First-principles data

Compound	Symmetry	System	Theory	Result
CdGeCS	Pmm2	-	PET-MAD-S 1.6 (machine-learned potential)	shear modulus (Hill average) 38.60 GPa; Young's modulus (Hill average) 101.6 GPa; Poisson's ratio (Hill average) 0.316; longitudinal speed of sound in a polycrystal 5.199 km/s; transverse speed of sound in a polycrystal 2.696 km/s; elastic Debye temperature 343.4 K
strontium lead titanium sulfide SrPbTi₂S₆	P4/mmm	at 3 GPa	PBEsol	calculated band gap 0.00 eV
TaFeLaCsO₆	F-43m	-	vdW-DF-C09	largest spin moment on one atom 3.953 μB
m-HfO₂	-	-1.5% uniaxial deformation along [100]	PBE	energy relative to the unstrained cell 1.997 meV/atom; uniaxial stress, positive in tension -3.400 GPa